With r²SCAN, we obtain for CaRu2B2 (C2/c) an absorptive part of the interband relative permittivity at 3 eV of 13 and an absorptive part of the interband relative permittivity at 5 eV of 8.0.
Calculations on YSc2Mg (P4mm) with r²SCAN yield a saturation magnetization of 0.061 T and a degree of spin polarisation at the Fermi energy of -18 %.